Q: What does r2SCAN+SOC give for La4Te3S4 (C2/m)?
A: The undoped Seebeck coefficient at 900 K is -894 μV/K.